Calculated properties

At the LAK on r2SCAN geometries level, a Zn atom (neighbours O at 1.96, 2.00, 2.06 and 2.22 Å; H at 1.74 Å; nearest metal In at 2.86 Å; 1.74 Å from the defect) at an O vacancy holding one H (charge -1; as H on metal; the missing O was bonded to 2 Ga and 1 Zn; nearest metals Zn at 1.4 Å, Ga at 1.4 Å, Ga at 2.0 Å, Zn at 3.4 Å and Zn at 3.7 Å) in amorphous InGaZnO4 (cooled at 3 K/ps) (remark: such values missed their lab check; a learned potential made the glass; it may ionize in a larger cell; metals trap two of the electrons, and in HSE06 such forms are almost never as stable as charge +1) shows a ⁶⁷Zn NQCC (C_Q) of 32.9 MHz and an electric-field-gradient (EFG) asymmetry η of 0.15.
According to HSE06 on r2SCAN geometries, a Zn atom (bonded to 4 O; 2.62 Å from the defect) at interstitial H (charge -1; as H on metal; nearest metals Zn at 1.7 Å, Zn at 1.8 Å, Zn at 2.4 Å, Zn at 2.6 Å and Zn at 2.6 Å) in amorphous In-Ga-Zn oxide (In:Ga:Zn = 1:1:4) (remark: such values missed their lab check; a learned potential made the glass; usually not the lowest form at this charge) has a ⁶⁷Zn NQCC (C_Q) of 13.4 MHz.